Computed values

[PW91] tetragonal GaInLi2Cs4Cl12 (I4/mmm) (remark: doubtful: it includes the strain energy of another functional's geometry): mixing energy relative to Cs2LiInCl6 and Cs2LiGaCl6 in the P4/mmm structure = -1.536 meV/atom